{"formula": "Al5Te6", "sg": "C2/m", "xc": "r²SCAN", "E_f [eV/atom]": -0.34}
{"formula": "MgLu2B6", "sg": "P6/mmm", "case": "P6/mmm order with 33% unlike pairs", "xc": "HSE06", "remark": "doubtful: it includes the strain energy of another functional's geometry", "E_f [eV/atom]": -0.50}